Be₄Si₃GeP₂Sb₂As₄ (P1)
functional: r2SCAN meta-GGA
ΔE_mix vs. P1 Be₂Ge₂PSbAs₂ and P1 Be₂Si₂PSbAs₂: -1.664 meV/atom

Be4SiGe3P2Sb2As4 (P1)
functional: DFT (PBEsol)
ΔE_mix vs. P1 Be₂Ge₂PSbAs₂ and P1 Be₂Si₂PSbAs₂: 0.117 meV/atom

Be2SiGePSbAs2 (P1)
functional: r2SCAN meta-GGA
ΔE_mix vs. P1 Be₂Ge₂PSbAs₂ and P1 Be₂Si₂PSbAs₂: -1.775 meV/atom